Computed values

formula; space group; case; theory; remark; result
[Cu(CH5N)(H2O)5]²⁺ in aqueous solution; -; "octahedral, doublet, ligand bound by 1 amine N; ligand, in any protonation state: methylamine"; B3LYP-D4/C-PCM with 12 explicit outer waters; -; "avg. d(Cu–N_amine) 2.009 Å; average Cu–O distance to the coordinated water molecules 2.219 Å; total number of HBs donated to the outer solvating waters 10; total number of HBs accepted from the outer solvating waters 4"
(0001) surface of ruthenium with every fcc hollow occupied by one hydrogen atom; -; "surface Ru atom (bonded to 2 H and 9 Ru, and to C of the adsorbate; 0.1 Å above the adsorbate-free surface's top heavy atom) beside reacted 3-hexyne (turned into C6H11 (with H from the slab, on H and Ru)), 0.99 nm⁻² coverage"; r2SCAN on r2SCAN+rVV10 geometries; other products may be lower; "net Bader charge of the ruthenium atom in the ground state 0.22 e; Bader charge of Ru with the core hole (hole charge included) -0.12 e"
one N atom replacing one O atom in amorphous In-Ga oxide (In:Ga atomic ratio 3:1); -; for E_F at the conduction band minimum and ½N2 and ½O2 reservoirs, at the oxygen site formerly bound to gallium at 1.89 and 1.98 Å and indium at 2.15 and 2.45 Å; DD-PBE0; "a learned potential made the glass; not checked against measurements, and a related check on crystals missed; a single hole may be bound too weakly; one site in one model"; formation energy at charge 0 4.77 eV
amorphous SiOₓ with x = 1.75 (modelled as Si40O70); -; reaction Si-O + NH3 → Si-NH2 + H-O of one molecule with one Si-O bond, at one 1.63 Å bond picked as typical, with the attacked Si bonded to 3 O and 1 Si, and the leaving O to 2 Si at an angle of 147° to the bond, before the molecule comes; r2SCAN+rVV10; the glass is a bond-switching model; "Bader charge on Si at the site of attack 2.40 e; net Bader charge on the departing O -1.64 e"
(2×1) Si(100) with one hydrogen atom chemisorbed on each atom of the surface dimers; -; "etch step (*Si)2(*SiH)SnH + HCl(g) → (*Si)2SnHCl + *SiH2 (HCl breaking the Sn-Si dimer bond; Sn in place of the reacting Si atom), 1.18 nm² slab model"; r2SCAN+rVV10; -; "ZPE(TS) − ZPE(adsorbed reactant) -0.06 eV; zero-point vibrational energy (ZPVE) contribution to the transition state energy relative to isolated reactants -0.04 eV; ZPE(adsorbed reactant state) − ZPE(separated reactants) 0.02 eV; ΔE_ZPE for forming the product from the separated reactants 0.06 eV"
amorphous Si3N4 with 4.3 NH2 and 4.3 NH per nm²; -; reaction N-H* + BCl3 → N-BCl2* + HCl, 1.16 nm² cell, gas at 10 Pa; transition-state theory on rev-vdW-DF2//r2SCAN+rVV10; "this method missed its lab check on sticking probabilities; includes a surface proton's move; its edge-sharing tetrahedra may be unusually reactive; one patch of a glass that a learned potential made; the slab has a lower form"; "Arrhenius activation energy referenced to the adsorbed state at 250 °C 0.44 eV; log10 k_fwd (k_fwd in s⁻¹, adsorbed reactant) at 250 °C 7.8"
Mo(N(CH3)2)4 adsorbed on Mo(110) precovered with 11.4 O per nm²; -; 1.75 nm² cell; optB88-vdW//rev-vdW-DF2; "the same calculation in rev-vdW-DF2 missed its lab check on clean surfaces; includes a transfer of charge that depends on the cell, and is probably overstated; an adsorbed state may be short-lived; it may split as it lands; the layer has a lower arrangement that the search missed; it binds differently on the clean surface"; weakening of adsorption relative to the clean surface (positive if weaker) 1.48 eV
gas-phase SiH2Cl2 activation by IrCl(CO)2 through oxidative addition to yield Ir(SiH2Cl)Cl2(CO)2; -; -; transition-state theory with Eckart tunneling on ωB97M-V//ωB97X-D3(BJ); "this method missed its lab check on rates; overstated, as the saddle lies below the reactants; may be far slower at low pressure"; "high-pressure-limit log₁₀(reaction efficiency per collision) at 100 °C -1.6; high-pressure-limit log₁₀(reaction efficiency per collision) at 200 °C -2.6; high-pressure-limit log₁₀(reaction efficiency per collision) at 300 °C -3.2; high-pressure-limit log₁₀(reaction efficiency per collision) at 400 °C -3.7"
gas-phase dissociation tBu-amd⁺ (rearranged) → CH3CNC(CH3)3 + NtBu⁺ (rearranged); -; parent molecule: the neutral radical of the N,N'-di-tert-butylacetamidinato ligand; ωB97M-V//ωB97X-D3(BJ); not checked against measurements; energy change on dissociation at 0 K 4.01 eV
SF6 adsorption on the pristine TiN(111) slab with Ti termination; -; undissociated, 1.08 molecules/nm²; r2SCAN+rVV10; "the slab's magnetism is unchecked; the slab's magnetism is probably much exaggerated; at best metastable, as a reacted form is lower in r2SCAN+rVV10"; "adsorbate charge state from Bader charge analysis (net charge, electron gain negative) -0.13 e; work function shift upon adsorption -0.32 eV; unsigned net spin moment of the adsorbate by Hirshfeld population analysis 0.09 μB"
gaseous SiEtCl; -; name: chloro(ethyl)silicon; CCSD(T)//ωB97X-D3(BJ); -; adiabatic electron affinity 0.89 eV
RhCl(PF3)2* + Al* → Rh(PF3)2* + AlCl* on Rh(111); -; -; harmonic transition-state theory on optB88-vdW//rev-vdW-DF2; the same calculation in rev-vdW-DF2 missed its lab check on barriers; "200 °C forward rate constant per site at unit coverages, log10(k/s⁻¹) 13.0; 300 °C forward rate constant per site at unit coverages, log10(k/s⁻¹) 13.1; 400 °C forward rate constant per site at unit coverages, log10(k/s⁻¹) 13.1"
a-InGaZnO4 (low density, 5.53 g/cc); -; "O atom (bonded to 1 Ga and 2 Zn; 3.65 Å from the defect) at interstitial H (charge +1; as a hydroxyl; nearest metals In at 2.5 Å, Zn at 2.6 Å, In at 2.6 Å, Zn at 2.7 Å and Ga at 2.9 Å)"; r²SCAN; "not checked against measurements; a learned potential made the glass; includes a lasting rearrangement of the glass; without the cell's charged background, about 0.2 eV higher per unit of positive charge; with the core hole its sign may differ"; "initial-state O 1s core-level shift (CLS) from the mean O binding energy in the defect-free film -0.11 eV; O 1s BE shift (initial state only, same atom, defective minus pristine) -0.04 eV"
CaPtSn; Pnma; relaxed using the r2SCAN functional, b the shortest axis and c the longest; GGA-PBEsol; -; "product of bulk resistivity and electron mean free path for current along a, with constant mean free path 29.9 ×10⁻¹⁶ Ω m²; b-axis ρ₀λ figure of merit in the constant-mean-free-path approximation 16.7 ×10⁻¹⁶ Ω m²; product of bulk resistivity and electron mean free path for current along c, with constant mean free path 17.2 ×10⁻¹⁶ Ω m²; resistivity × mean free path (constant MFP, based on direction-averaged conductivity) 19.8 ×10⁻¹⁶ Ω m²"
alpha-Al2O3; -; H–H defect pair (H_i–H_i), charge +1, spin 1/2, about C1 symmetry, nucleus: O with 4 Al at 1.86 to 2.00 Å and 2 H at 1.99 to 2.12 Å, 2.12 Å from the atom with the most spin; HSE06; this charge is never the stable one; "isotropic part of the ¹⁷O hyperfine tensor -28.1 MHz; ¹⁷O dipolar hyperfine coupling T (A∥ = a_iso + 2T) -9.38 MHz; ¹⁷O quadrupole coupling constant 2.10 MHz; EFG asymmetry parameter η 0.59; atomic spin population (Voronoi partitioning) 0.051 electrons; s-orbital spin population in the atom's PAW sphere 0.003 electrons"
amorphous MoO3 slab with a surface OH density of 4.1 per nm², modeling the native oxide on molybdenum; -; reaction O-H* + MoOCl4 → O-MoCl4(OH)*, 1.46 nm² slab cell, gas phase at 10 Pa; transition-state theory on rev-vdW-DF2//r2SCAN+rVV10; "this method missed its lab check on sticking probabilities; an upper limit; from a constrained structure, not a true saddle; one patch of a glass that a learned potential made; with estimated vibrations"; log10 k_fwd (k_fwd in s⁻¹, adsorbed reactant) at 250 °C 1.5
the gas-phase reaction HfCl4 → HfCl3 + Cl; -; -; ωB97M(2)//PBE0-D3(BJ); not checked against measurements; reaction enthalpy for bond cleavage at 298 K 502.4 kJ/mol
ZnO; -; Al–vacancy defect pair (Al_Zn–Va_Zn), charge 0, spin 1/2, about C1 symmetry, nucleus: O with 4 Zn at 1.97 to 1.99 Å, 3.0 Å from the atom with the most spin; PBEsol on HSE06 geometries; -; "isotropic part of the ¹⁷O hyperfine tensor -0.76 MHz; ¹⁷O dipolar hyperfine coupling T (A∥ = a_iso + 2T) -6.01 MHz; ¹⁷O quadrupole coupling constant -0.57 MHz; atomic spin population (Voronoi partitioning) 0.035 electrons"
substitutional nitrogen (N_O) with additional fluorine near the a-Al2O3/a-InGaZnO4 heterointerface; -; at a depth of 6.5 Å in amorphous InGaZnO4 from interface 1; HSE06; "one site in one model; a metastable level; the glass itself may hold the carrier; includes a wider rearrangement of the stack; an unsure charge correction; its depth differs with its charge; this method missed its lab check"; Fermi level above the amorphous InGaZnO4 VBM at which charge states +4 and +3 have equal formation energy 2.44 eV
atomic Cl adsorbed on Ir(111), with a quarter layer of O in fcc hollows (2×2); -; adsorbate density 0.98 nm^-2; rev-vdW-DF2; not checked against measurements; "adsorption energy E_ads (negative = exothermic) -2.99 eV; adsorption energy relative to ½ Cl2 -1.57 eV"
4H-SiC; -; Mo substituting for C, 4H, C(h) site, q = +2, Mo off-site in an interstitial-vacancy-like geometry, no phonon-carrier scattering, n_def = 1e20 cm⁻³, T = 300 K, RTA; PBEsol (partly with r2SCAN force constants) + T-matrix and Boltzmann transport; "the same calculation in r2SCAN missed its lab check on dopants that give free carriers; the defect's scattering is probably a little low; from a small supercell, whose images affect the defect strongly"; "phonon frequency f_50 at 50% of the accumulated κ_ph 2.0 THz; phonon MFP Λ at κ_cum/κ_L = 50% 1700 nm"
zinc-blende InP; F-43m; interstitial Mn, in the growth that favours it most, with chemical potentials relative to the elements of -0.64 eV for Mn; r2SCAN+rVV10 with HSE06 band edges; "a lower state may be missing; not checked against measurements"; "defect formation energy at the valence band maximum (q = +2) -0.22 eV; defect formation energy at the valence band maximum (q = +1) 1.18 eV; ΔH_f (E_F = E_VBM + E_g/2) 1.20 eV"
(Zn, Nb)-codoped w-GaN with Zn on 16.7% and Nb on 8.33% of cation sites; -; zero external stress, single Ga36Zn8Nb4N48 SQS cell, lowest-lying free (unconstrained) switching path found, 48-f.u. cell; r²SCAN; not checked against measurements; transition-state energy for polarization switching, relative to the initial polar state 103.4 meV per formula unit
amorphous In-Ga-Zn-O (In:Ga:Zn = 3:1:1); -; "O atom (bonded to 2 In, 1 Ga and 1 Zn; 2.91 Å from the defect) at an O vacancy holding one H (charge -1; as H on metal; the missing O was bonded to 2 In and 2 Zn; nearest metals Zn at 2.0 Å, In at 2.3 Å, In at 2.4 Å, Ga at 2.5 Å and Zn at 2.6 Å)"; r²SCAN; "not checked against measurements; a learned potential made the glass; it may ionize in a larger cell; metals trap two of the electrons, and in HSE06 such forms are almost never as stable as charge +1; without the cell's charged background, about 0.2 eV higher per unit of positive charge; with the core hole its sign may differ"; "initial-state O 1s core-level shift (CLS) from the mean O binding energy in the defect-free film 0.15 eV; O 1s BE shift (initial state only, same atom, defective minus pristine) -0.05 eV"
anatase TiO2; I41/amd; Co migration by the interstitial mechanism, path: the lowest for long-range travel, charge +3; HSE06; "a rival form or path lies close; the supercell may bias an open shell's anisotropy; not checked against measurements"; "biaxial strain sensitivity of the activation energy for migration, (001) plane, tension positive -13 meV/%; min. dE_m/dε over orientations (uniaxial stress ∥ [100], tensile ε > 0) -46 meV/%; max. dE_m/dε over orientations (uniaxial stress ∥ [100], tensile ε > 0) 36 meV/%"
Ge-site-doped SiGe (F-43m) with 2.2×10²⁰ Bi atoms per cm³ (0.926% of that sublattice); -; ordered alloy, neutral dopants in a periodic supercell, undoped r2SCAN lattice parameters, -43m site symmetry; r²SCAN; not checked against measurements; "average bond length around Bi 2.637 Å; Bi off-center displacement 0.00 Å; mean radius R_1 of the replaced atom's first coordination shell in the dopant-free host 2.402 Å"
the gas-phase dissociation Ir(hfac) → Ir + hfac; -; hfac: hexafluoroacetylacetonato; B2GP-PLYP-D3(BJ)//ωB97X-D3(BJ); "not checked against measurements; includes a large, rough spin-orbit shift"; BDE at 0 K 3.73 eV
monoclinic Ga2O3; -; H–H defect pair (H_i–H_i), net charge 0 e; r²SCAN; such values missed their lab check, which had only other elements; "initial-state chemical shift of the Ga 2p binding energy with respect to the defect-free host, averaged over 2 atoms located 2.0 Å from the center of the defect 0.05 eV; initial-state chemical shift of the Ga 2p binding energy with respect to the defect-free host, averaged over 3 atoms located 2.8 Å from the center of the defect 0.07 eV; initial-state Ga 2p BE shift vs. pristine bulk (one atom, 2.9 Å from defect center) 0.06 eV; initial-state Ga 2p BE shift vs. pristine bulk (one atom, 3.2 Å from defect center) 0.05 eV; initial-state Ga 2p BE shift vs. pristine bulk (one atom, 4.3 Å from defect center) -0.09 eV"
bare tungsten(110) versus amorphous SiO2, OH coverage 4.1 nm⁻²; -; "initial uptake of bis(cyclopentadienyl)dimethylhafnium after the inhibitor acetylacetone (enol) (100 Pa; a layer with a one-molecule gap in each cell wherever it stays), at 10 Pa precursor"; transition-state theory on r2SCAN+rVV10 (no better than guessing on published processes); "this method missed its lab check on sticking probabilities; first steps on ideal surfaces, not a film's selectivity; one patch of a glass that a learned potential made; the limits are for a further step that takes 1 s or no time; the slab has a lower form; this approach missed its lab check on selectivity; uptake on W(110) is rough"; "lower limit of log10 of the uptake-rate ratio W(110)/SiO2 at 250 °C -10.2; lower limit of log10 of the uptake-rate ratio W(110)/SiO2 at 350 °C -11.5; upper limit of log10 of the uptake rate on W(110) over that on SiO2 at 250 °C 0.0; upper limit of log10 of the uptake rate on W(110) over that on SiO2 at 350 °C 0.3"
an extra Co atom in amorphous SiOCN with 11% H; -; mean over cells' lowest sites; DD-PBE0 on r2SCAN geometries; "not checked against measurements; the glass is a bond-switching model; this method may prefer other sites"; (+2/+1) charge transition level above the VBM 2.96 eV
V_C near the interface of SiO2 on the polar faces of 4H-SiC; -; 1.3 Å into the 4H-SiC from interface 1, the Si face, (0001), of 4H-SiC against SiO2, at a site bonded to 4 Si, Fermi level at the VBM of 4H-SiC, against graphite; HISS; "one site in one model; not checked against measurements"; "formation energy of the defect with charge q = -1 8.37 eV; formation energy of the defect with charge q = -2 11.46 eV"
bixbyite In2O3; -; S substituting for O; r2SCAN with HSE06 band edges; the host's gap may be too narrow; "(+2/0) charge transition level above the VBM 1.49 eV; (+2/0) charge transition level below the CBM 1.11 eV"